First-principles data

r2SCAN+rVV10 predicts that an isolated slab of 6 cation layers cleaved from bulk rutile TiO₂ (P42/mnm) along the (110) plane (dopants in the second cation layer: 2 Nd for Ti and 1 O vacancy in a bare 2×1 cell of 38 Å²) (remark: this method missed its lab check) has an E_seg, energy with the dopants at the segregated site minus that with them at the film center of -0.106 eV per Nd.